Task: estimate the DFT-PBEsol result for Ni2Ga2Al in P-3m1, trigonal.
Answer: phonon resistivity ρph perpendicular to c at T = 300 K 5.892 μΩ·cm, phonon-limited resistivity along the c axis at 300 K 7.045 μΩ·cm, electron-phonon coupling strength λ 0.168 and electronic MFP λe (T = 300 K) 22.15 nm

Task: estimate the DFT-PBEsol result for TaAu in P4/mmm, tetragonal (same cell size and shape as TaPt).
Answer: phonon resistivity ρph perpendicular to c at T = 300 K 8.941 μΩ·cm, phonon-limited resistivity along the c axis at 300 K 16.63 μΩ·cm, electron-phonon coupling strength λ 0.490 and electronic MFP λe (T = 300 K) 7.923 nm

Task: estimate the DFT-PBEsol result for La3CdAl3Ge2 in P-62m, hexagonal (remark: doubtful).
Answer: phonon resistivity ρph perpendicular to c at T = 300 K 91.59 μΩ·cm, phonon-limited resistivity along the c axis at 300 K 127.5 μΩ·cm, electron-phonon coupling strength λ 0.418 and electronic MFP λe (T = 300 K) 4.172 nm

Q: What does DFT-r2SCAN give for B11 TiAu?
A: The phonon resistivity ρph perpendicular to c at T = 300 K is 12.89 μΩ·cm, the phonon-limited resistivity along the c axis at 300 K is 32.74 μΩ·cm, the electron-phonon coupling strength λ is 0.248 and the electronic MFP λe (T = 300 K) is 8.902 nm.

Q: What does DFT-r2SCAN give for Ta4WRu in P4/mmm, tetragonal?
A: The phonon resistivity ρph perpendicular to c at T = 300 K is 9.344 μΩ·cm, the phonon-limited resistivity along the c axis at 300 K is 19.20 μΩ·cm, the electron-phonon coupling strength λ is 0.380 and the electronic MFP λe (T = 300 K) is 11.93 nm.

Q: What does DFT-r2SCAN give for Y2PtNi in P4/mmm?
A: The phonon resistivity ρph perpendicular to c at T = 300 K is 10.72 μΩ·cm, the phonon-limited resistivity along the c axis at 300 K is 11.15 μΩ·cm, the electron-phonon coupling strength λ is 0.335 and the electronic MFP λe (T = 300 K) is 8.854 nm.

Q: What does DFT-r2SCAN give for CuInSn in P4_2/mmc, tetragonal?
A: The phonon resistivity ρph perpendicular to c at T = 300 K is 7.816 μΩ·cm, the phonon-limited resistivity along the c axis at 300 K is 8.730 μΩ·cm, the electron-phonon coupling strength λ is 0.405 and the electronic MFP λe (T = 300 K) is 13.42 nm.

Q: What does DFT-r2SCAN give for LaRhBN in P4/nmm, tetragonal (remark: doubtful)?
A: The phonon resistivity ρph perpendicular to c at T = 300 K is 17.43 μΩ·cm and the electron-phonon coupling strength λ is 0.277.

Q: What does DFT-r2SCAN give for Mg3Zr in P4/mmm, tetragonal?
A: The phonon resistivity ρph perpendicular to c at T = 300 K is 11.46 μΩ·cm, the phonon-limited resistivity along the c axis at 300 K is 35.73 μΩ·cm, the electron-phonon coupling strength λ is 0.293 and the electronic MFP λe (T = 300 K) is 11.53 nm.

Q: What does DFT-r2SCAN give for HfZrMoZn in P4mm, tetragonal?
A: The phonon resistivity ρph perpendicular to c at T = 300 K is 27.70 μΩ·cm, the phonon-limited resistivity along the c axis at 300 K is 41.56 μΩ·cm, the electron-phonon coupling strength λ is 0.619 and the electronic MFP λe (T = 300 K) is 3.635 nm.

Task: estimate the DFT-r2SCAN result for Sc2CuSi2 in P4/mbm, tetragonal.
Answer: phonon resistivity ρph perpendicular to c at T = 300 K 35.48 μΩ·cm, phonon-limited resistivity along the c axis at 300 K 32.61 μΩ·cm, electron-phonon coupling strength λ 0.371 and electronic MFP λe (T = 300 K) 5.261 nm

Q: What does DFT-r2SCAN give for Ta2C in P-31m, trigonal?
A: The phonon resistivity ρph perpendicular to c at T = 300 K is 36.40 μΩ·cm, the phonon-limited resistivity along the c axis at 300 K is 23.80 μΩ·cm, the electron-phonon coupling strength λ is 0.364 and the electronic MFP λe (T = 300 K) is 6.460 nm.
Experiment gives Ta2C (hexagonal L'3 type, P63/mmc) a resistivity of 80 μΩ cm. Experiment gives Ta2C (hexagonal) a resistivity of 80 μΩ cm.

Task: estimate the DFT-r2SCAN result for BaIrRhP2 in I-4m2, tetragonal.
Answer: phonon resistivity ρph perpendicular to c at T = 300 K 33.10 μΩ·cm, phonon-limited resistivity along the c axis at 300 K 41.26 μΩ·cm, electron-phonon coupling strength λ 0.542 and electronic MFP λe (T = 300 K) 4.669 nm

Task: estimate the DFT-r2SCAN result for ZrTaSi in P4/nmm, tetragonal.
Answer: phonon resistivity ρph perpendicular to c at T = 300 K 11.32 μΩ·cm, phonon-limited resistivity along the c axis at 300 K 37.20 μΩ·cm, electron-phonon coupling strength λ 0.233 and electronic MFP λe (T = 300 K) 12.07 nm

Task: estimate the DFT-PBEsol result for TaZrVN3 in P3, trigonal (same cell size and shape as TaNbVN3).
Answer: phonon resistivity ρph perpendicular to c at T = 300 K 38.02 μΩ·cm, phonon-limited resistivity along the c axis at 300 K 34.12 μΩ·cm, electron-phonon coupling strength λ 0.351 and electronic MFP λe (T = 300 K) 7.043 nm

Task: estimate the DFT-r2SCAN result for Y4CS3 in I4/mmm.
Answer: phonon resistivity ρph perpendicular to c at T = 300 K 24.13 μΩ·cm, phonon-limited resistivity along the c axis at 300 K 33.44 μΩ·cm, electron-phonon coupling strength λ 0.469 and electronic MFP λe (T = 300 K) 6.633 nm

Task: estimate the DFT-PBEsol result for Nb2GaC MAX phase.
Answer: phonon resistivity ρph perpendicular to c at T = 300 K 16.71 μΩ·cm, phonon-limited resistivity along the c axis at 300 K 41.22 μΩ·cm, electron-phonon coupling strength λ 0.383 and electronic MFP λe (T = 300 K) 6.628 nm

Task: estimate the DFT-r2SCAN result for BaAgGe in P4/nmm, tetragonal.
Answer: phonon resistivity ρph perpendicular to c at T = 300 K 48.47 μΩ·cm, phonon-limited resistivity along the c axis at 300 K 781.9 μΩ·cm, electron-phonon coupling strength λ 0.583 and electronic MFP λe (T = 300 K) 3.299 nm

Q: What does DFT-r2SCAN give for Sc2HfIn3 in P4/mmm, tetragonal?
A: The phonon resistivity ρph perpendicular to c at T = 300 K is 20.41 μΩ·cm, the phonon-limited resistivity along the c axis at 300 K is 37.30 μΩ·cm, the electron-phonon coupling strength λ is 0.232 and the electronic MFP λe (T = 300 K) is 7.125 nm.

Q: What does DFT-r2SCAN give for W4GeSi7 in P4mm, tetragonal?
A: The phonon resistivity ρph perpendicular to c at T = 300 K is 13.49 μΩ·cm, the phonon-limited resistivity along the c axis at 300 K is 9.262 μΩ·cm, the electron-phonon coupling strength λ is 0.087 and the electronic MFP λe (T = 300 K) is 46.07 nm.

Q: What does DFT-r2SCAN give for Mg2Sc2Zr in I4/mmm, tetragonal?
A: The phonon resistivity ρph perpendicular to c at T = 300 K is 28.03 μΩ·cm, the phonon-limited resistivity along the c axis at 300 K is 97.67 μΩ·cm, the electron-phonon coupling strength λ is 0.441 and the electronic MFP λe (T = 300 K) is 6.306 nm.

Q: What does DFT-PBEsol give for V2Nb3N5 in P-6m2, hexagonal (remark: doubtful)?
A: The phonon resistivity ρph perpendicular to c at T = 300 K is 25.30 μΩ·cm, the phonon-limited resistivity along the c axis at 300 K is 55.53 μΩ·cm, the electron-phonon coupling strength λ is 0.105 and the electronic MFP λe (T = 300 K) is 17.20 nm.

Task: estimate the DFT-r2SCAN result for SrAu2P in I-4m2, tetragonal.
Answer: phonon resistivity ρph perpendicular to c at T = 300 K 166.3 μΩ·cm, phonon-limited resistivity along the c axis at 300 K 114.9 μΩ·cm, electron-phonon coupling strength λ 1.457 and electronic MFP λe (T = 300 K) 2.122 nm

Q: What does DFT-PBEsol give for V5RhGa2 in P-4m2, tetragonal (remark: doubtful)?
A: The phonon resistivity ρph perpendicular to c at T = 300 K is 83.84 μΩ·cm, the phonon-limited resistivity along the c axis at 300 K is 170.2 μΩ·cm, the electron-phonon coupling strength λ is 0.358 and the electronic MFP λe (T = 300 K) is 2.899 nm.